Simulation summary

clean ($\bar{1}$11) surface of monoclinic ZrO$_2$, ordered monolayer of the thiol C11H22S (R-SH → RS* + H*, R = undec-10-enyl, H* on a surface anion), coverage 2.25 molecules nm⁻², 1 per surface cell / BEEF-vdW on rev-vdW-DF2 geometries (remark: this kind of calculation missed its lab check; such changes were mostly too negative) / coating-induced work function change Δφ from the vacuum level shift under flat-band conditions -0.60 eV
adsorbate-free rutile-type TiO$_2$(110), ordered monolayer of the thiol C6H6S (R-SH → RS* + H*, R = phenyl, H* on a surface anion), coverage 3.49 molecules nm⁻², 2 per surface cell / rev-vdW-DF2 (remark: this kind of calculation missed its lab check; sensitive to the slab's thickness; such changes were mostly too negative; protons moved, so the layer isn't quite the equation's product) / coating-induced work function change Δφ from the vacuum level shift under flat-band conditions -1.06 eV
bare (110)-oriented RuAl surface, ordered monolayer of the phosphonic acid C6H7O3P (R-PO(OH)2 → RPO3H* + ½ H2, R = phenyl), coverage 3.19 molecules nm⁻², 2 per surface cell / rev-vdW-DF2 (remark: this kind of calculation missed its lab check; r2SCAN+rVV10's magnetism here may be an artefact; such changes were mostly too negative; a ring has leant over, and binds through its carbons) / overlayer-induced change in work function ΔW -0.25 eV
bare tetragonal SrTiO3(001), SrO-ended, ordered monolayer of the phosphonic acid C4H11O3P (R-PO(OH)2 → RPO3H* + H*, R = butyl, H* on a surface anion), 4.95 molecules per nm², 3 per cell / BEEF-vdW on rev-vdW-DF2 geometries (remark: this kind of calculation missed its lab check; such changes were mostly too negative) / coating-induced work function change Δφ from the vacuum level shift under flat-band conditions 2.13 eV